DFT results

tetragonal Sc₂As (space group P4/nmm) by r²SCAN → lattice constant a 3.993 Å, lattice constant c 7.486 Å, density 4.587 g/cm³, mean distance to the nearest neighbour 2.781 Å, mean distance from Sc to its 5 nearest neighbours 2.846 Å